DFT results

At the transition-state theory on ωB97M-V//r2SCAN+rVV10 level, the reaction [C5H7O2]* + RuCpEt(CO)2 → [C5H7O2]Ru(C5H5)Et(CO)* + CO (RuCpEt(CO)2 = dicarbonyl(cyclopentadienyl)(ethyl)ruthenium) at a full inhibitor layer of acetylacetone (enol) (bound by Hacac + NH2* → C5H7O2* + NH3; 3.4 per nm²), less one molecule per cell, on a-Si₃N₄ with 4.3 NH₂/nm² and 4.3 NH/nm² (10 Pa gas pressure, 1.16 nm² cell) (remark: not checked against measurements; an unconfirmed saddle; its edge-sharing tetrahedra may be unusually reactive; one patch of a glass that a learned potential made; the separated products may be too high; the slab has a lower form; with estimated vibrations) shows a log10 of the net turnover frequency in s⁻¹ at 150 °C, neglecting competing reactions of -19.7, a log10 of the net turnover frequency in s⁻¹ at 250 °C, neglecting competing reactions of -16.5 and a log10 of the net turnover frequency in s⁻¹ at 350 °C, neglecting competing reactions of -14.3. At the optB88-vdW//rev-vdW-DF2 level, PF adsorbed on Al/Ir-terminated IrAl(110) (remark: the same calculation in rev-vdW-DF2 missed its lab check; an adsorbate has partly split) shows a ΔE_f (vs. HF(g), PH₃(g), H₂(g)) of -2.07 eV. At the r2SCAN+rVV10 level, TiI₄ adsorbate on non-crystalline HfO₂ with an areal density of 6.7 OH groups per nm² (adsorbed as the whole molecule, 0.84 per square nanometre) (remark: one small patch, and a learned potential made the glass) shows an E_def(surface) of 1.55 eV, an adsorbate preparation energy of 1.71 eV, an interaction energy (E_int) of the distorted fragments, adsorbate and surface of -5.44 eV, a change in nonlocal dispersion energy on adsorption of -0.70 eV, a change in zero-point energy upon adsorption of 0.01 eV and a highest normal-mode wavenumber of the adsorbate in the harmonic approximation of 322 1/cm. According to scalar-relativistic Hartree-Fock, an isolated system of one neutral rubidium atom and one neutral rhenium atom (state: lowest found, energy reference: free atoms) (remark: not checked against measurements; lacks spin-orbit coupling, which matters here) has an interaction potential at an internuclear distance of 1.1 Å of 152.9 eV, an interaction potential at an internuclear distance of 1.2 Å of 101.0 eV, an interaction potential at an internuclear distance of 1.3 Å of 68.30 eV, an interaction potential at an internuclear distance of 1.4 Å of 47.10 eV, an interaction potential at an internuclear distance of 1.5 Å of 32.85 eV and an interaction potential at an internuclear distance of 1.6 Å of 23.21 eV. At the DD-PBE0 level, one N atom replacing one O atom in amorphous Ga-Zn oxide (Ga:Zn atomic ratio 2:1) (relative to half a molecule each of N₂ and O₂, electron chemical potential at the CBM, O site originally bonded to Ga at 1.86, 1.92 and 2.02 Å) (remark: a learned potential made the glass; not checked against measurements, and a related check on crystals missed; a single hole may be bound too weakly; one site in one model) shows a formation energy at charge 0 of 4.63 eV. At the ωB97X-D3(BJ) level, gaseous COBr2⁺ (doublet, in loosely held pieces, cation of: carbonyl bromide) shows a harmonic frequency 1 of 6 (lowest to highest) of 54 1/cm, a harmonic frequency 2 of 6 (lowest to highest) of 76 1/cm, a harmonic frequency 3 of 6 (lowest to highest) of 407 1/cm, a harmonic frequency 4 of 6 (lowest to highest) of 450 1/cm, a harmonic frequency 5 of 6 (lowest to highest) of 625 1/cm and a harmonic frequency 6 of 6 (lowest to highest) of 2338 1/cm. At the rev-vdW-DF2//r2SCAN+rVV10 level, the reaction O-H* + Ru(EtCp)2 → O-Ru(EtCp)* + EtCpH (Ru(EtCp)2 = bis(ethylcyclopentadienyl)ruthenium) at a full inhibitor layer of bis(dimethylamino)dimethylsilane (bound by SiMe2(NMe2)2 + H* → SiC4H12N* + C2H7N; 2.3 per nm²) on hydroxylated monoclinic ZrO₂ (1̄11) surface with a bridging OH density of 4.5 nm⁻² (lateral cell area: 1.33 nm²) (remark: not checked against measurements; from a constrained structure, not a true saddle; the reference layer relaxed to a lower form) shows an E_TS relative to the separated reactants of 6.39 eV, an activation barrier from the adsorbed state of 6.92 eV and a transition-state destabilization by the inhibitor (positive if raised), inhibited minus uninhibited surface at their respective best sites of 5.51 eV. According to RPBE, the hcp Ru(0001) / B20 PtAl(001) junction (bottom-to-top order, 15:4 surface-cell match, maximum strain 1%, 7° twist between close-packed rows of successive crystals) (remark: the same calculation in r2SCAN missed its lab check; an idealized interface) has a W_ad (PtAl on Ru) of 2.39 J/m2.